Computed values

According to MACE-MPA-0 (machine-learned potential), the (11-20) ordered Ga0.2Al0.8Sb surface in R3m (slab thickness = 4.4 Å) has a surface energy of 0.45 J/m2.

At the PBE level, the (110) surface of Sc3InAlN5 in I4mm (6.7 Å film) (remark: doubtful: it includes the strain energy of another functional's geometry) shows a surface energy of 0.95 J/m2.

According to PET-OMat-S (machine-learned potential), the (110) Co2Rh2Ru surface in I4/mmm (slab thickness = 5.6 Å) has a surface energy of 2.60 J/m2.

At the PBE level, the (110) PtRh surface in P4/mmm (slab thickness = 11.6 Å) (remark: doubtful: it includes the strain energy of another functional's geometry) shows a surface energy of 2.16 J/m2.

According to r2SCAN, the (111) surface of LuGa3 in Pm-3m (12.0 Å film) has a surface energy of 0.99 J/m2.

At the bond-order (force field) level, the (110) ZnTe surface (slab thickness = 10.9 Å) shows a surface energy of 0.74 J/m2. When it is measured, the surface energy is 0.56 J/m² ((110) face, fracture energy, fracture experiments).

At the r2SCAN level, the (100) MoVC surface in I-4m2 (slab thickness = 4.2 Å) shows a surface energy of 2.13 J/m2.

According to r2SCAN, the (100) SnCu2Mg2Sb surface in Pmn21 (slab thickness = 4.3 Å) has a surface energy of 0.88 J/m2.

At the PET-OMAD-S (machine-learned potential) level, the (110) NbHfCN surface in P4/mmm (slab thickness = 6.7 Å) shows a surface energy of 1.51 J/m2.

According to r2SCAN, the (110) NiFe2 surface in Cmme (slab thickness = 5.8 Å) (remark: doubtful: it includes the strain energy of another functional's geometry) has a surface energy of 2.49 J/m2.

At the PBE level, the (111) antifluorite K2S surface (slab thickness = 12.9 Å) shows a surface energy of 0.17 J/m2.

At the TPSS level, the (11-20) surface of Zn2SSe in R3m (7.8 Å film) (remark: doubtful: it includes the strain energy of another functional's geometry) shows a surface energy of 0.31 J/m2.

At the r2SCAN level, the (100) NbPSe surface in Immm (slab thickness = 8.6 Å) shows a surface energy of 1.24 J/m2.

According to PET-MAD-S 1.6 (machine-learned potential), the (10-10) GaN surface (slab thickness = 11.0 Å) has a surface energy of 1.85 J/m2.

At the WC level, the (11-20) surface of CSi3 in R3m (5.0 Å film) (remark: doubtful: it includes the strain energy of another functional's geometry) shows a surface energy of 1.23 J/m2.

According to LDA, the (10-10) surface of hcp Y in P63/mmc (15.6 Å film) (remark: doubtful: it includes the strain energy of another functional's geometry) has a surface energy of 1.07 J/m2.

At the PBEsol level, the (111) surface of L12 La3In in Pm-3m (8.8 Å film) (remark: doubtful: it includes the strain energy of another functional's geometry) shows a surface energy of 0.96 J/m2.

According to PET-OMAD-S (machine-learned potential), the (010) PdPtSi2 surface in Pmc21 (slab thickness = 6.1 Å) has a surface energy of 2.12 J/m2.

According to PBEsol, the (10-10) hexagonal close-packed Al surface (slab thickness = 12.3 Å) has a surface energy of 0.95 J/m2. In the lab, Al (Fm-3m) shows a mean surface energy of 1.14 J/m² (at 23-32% of melting temperature, possibly oxidized surface, void annealing).

According to PBEsol, the (010) HfAgRbTe3 surface in P21/m (slab thickness = 6.3 Å) has a surface energy of 0.47 J/m2.

According to PBE, the (111) Fe3Ge surface in Pm-3m (slab thickness = 4.1 Å) (remark: doubtful: it includes the strain energy of another functional's geometry) has a surface energy of 1.50 J/m2.

According to LDA, the (110) MoPAs surface in Cmc21 (slab thickness = 12.4 Å) (remark: doubtful: it includes the strain energy of another functional's geometry) has a surface energy of 2.10 J/m2.

According to MACE-MPA-0 (machine-learned potential), the (010) NiPtRu2 surface in Cm (slab thickness = 5.3 Å) has a surface energy of 2.42 J/m2.

At the PBE level, the (11-20) Ni2AsI surface in P-6m2 (slab thickness = 7.5 Å) shows a surface energy of 0.22 J/m2.

At the PBE level, the (100) surface of LaSi2TaO8 in I-4m2 (3.4 Å film) (remark: doubtful: it includes the strain energy of another functional's geometry) shows a surface energy of 0.77 J/m2.

According to PBEsol, the (100) ordered Mg0.2Zn0.8O surface in C2/m (slab thickness = 8.7 Å) has a surface energy of 2.04 J/m2.

At the RPBE level, the (110) NbP surface in I41md (slab thickness = 3.5 Å) (remark: doubtful: it includes the strain energy of another functional's geometry) shows a surface energy of 1.95 J/m2.

At the PBEsol+D3(BJ) level, the (001) CuSr2O3 surface in Immm (slab thickness = 12.5 Å) (remark: doubtful: it includes the strain energy of another functional's geometry) shows a surface energy of 1.05 J/m2.

According to MACE-MPA-0 (machine-learned potential), the (100) Zn2CdO3 surface in C2 (slab thickness = 5.1 Å) has a surface energy of 0.82 J/m2.

According to PET-OMAD-S (machine-learned potential), the (100) ordered W0.5Mo0.5Si2 surface in C2/m (slab thickness = 7.8 Å) has a surface energy of 2.45 J/m2.

At the PBE level, the (001) rock-salt LaSe surface (slab thickness = 15.3 Å) shows a surface energy of 0.44 J/m2.

According to PET-MAD-S 1.6 (machine-learned potential), the (010) GaIn2PAs2 surface in Cm (slab thickness = 8.3 Å) has a surface energy of 0.63 J/m2.